First-principles data

1. Ba3Bi2ThO9 (space group P3c1), no spin: r²SCAN ρ_calc 7.74 g/cm3, E_coh 5.35 eV atom⁻¹
2. TlS (space group #166): r2SCAN+rVV10 ρ_calc 7.94 g/cm3, E_hull (compound itself excluded from the hull) 3 meV per atom, E_coh 3.04 eV atom⁻¹, electronic density of states at the Fermi level N(EF) 0.07 per eV per atom [expt.: TlS (tetragonal, I4/mcm): density = 7.61 g/cm³]
3. Zn₂In₂N₃F (space group #26): r2SCAN+rVV10 ρ_calc 6.15 g/cm3, E_hull (compound itself excluded from the hull) 16 meV per atom, E_coh 3.56 eV atom⁻¹
4. PbBrCl (space group P4/nmm): r2SCAN+rVV10 ρ_calc 5.88 g/cm3, E_hull (compound itself excluded from the hull) 67 meV per atom, E_coh 3.18 eV atom⁻¹
5. Nb2IrPt2Sn3 (space group Imm2): r²SCAN ρ_calc 10.38 g/cm3, E_coh 5.53 eV atom⁻¹, electronic density of states at the Fermi level N(EF) 0.87 per eV per atom
6. Li₂Ti₃Ag₄Cd (space group #123): r²SCAN ρ_calc 6.95 g/cm3, E_hull (compound itself excluded from the hull) 54 meV per atom, E_coh 3.04 eV atom⁻¹, electronic density of states at the Fermi level N(EF) 0.54 per eV per atom
7. SrPd₃Be₂ (space group #191): PBEsol ρ_calc 7.69 g/cm3, electronic density of states at the Fermi level N(EF) 0.29 per eV per atom
8. Sr3WO6 (space group R-3): r²SCAN ρ_calc 6.04 g/cm3, E_hull (compound itself excluded from the hull) 26 meV per atom, E_coh 6.01 eV atom⁻¹